rev-vdW-DF2 predicts that TaCp(NH)(CO) adsorbed on N-terminated ε-TaN(10-11) has a minimum adsorbate–surface Ta–N distance of 2.19 angstrom, a shortest bond from adsorbate Ta to surface Ta of 2.88 angstrom, a minimum adsorbate–surface C–Ta distance of 2.21 angstrom, a minimum adsorbate–surface O–Ta distance of 2.06 angstrom, a minimum adsorbate–surface N–Ta distance of 2.15 angstrom and a max. Ta-C bond length (adsorbate) of 2.43 angstrom.